HSE06 hybrid DFT run on CrV2SbO8 in C2/m, No. 12 finished: magnetic moment per atom = 0.4 μB/atom
r2SCAN meta-GGA run on Mn4Fe2BeSi2 in Amm2, No. 38 finished: magnetic moment per atom = 1.9 μB/atom
r2SCAN meta-GGA run on Ti5NbO12 in C2/m, No. 12 (remark: the magnetic order is undecided) finished: magnetic moment per atom = 0.1 μB/atom
r²SCAN+U run on AlVMo2O6 in R-3, No. 148 (remark: the magnetic order is undecided) finished: magnetic moment per atom = 0.2 μB/atom